Computed values

compound, space group, method, result
Ti6Mn5In, Immm, DFT (r2SCAN), volume 15.6 Å³ per atom
BaZn11Al, "C2/m, monoclinic", DFT (r2SCAN), reflectance (450 nm) 78 %; reflectance (550 nm) 77 %; reflectance (633 nm) 75 %; reflectance (650 nm) 75 %